## TaNb3P4 (space group No. 5), (001) in-plane biaxial strain of +3%, no out-of-plane cell relaxation
r2SCAN+D3(BJ)-ATM results
strain energy Es: 41.22 meV/atom
half-trace of the in-plane stress tensor (compression negative): 12.96 GPa

## Hg4SSe3 (space group No. 156), ε_biax = +2.4% in the (0001) plane
PET-OMAD-S (machine-learned potential) results
strain energy Es: 8.179 meV/atom
half-trace of the in-plane stress tensor (compression negative): 1.914 GPa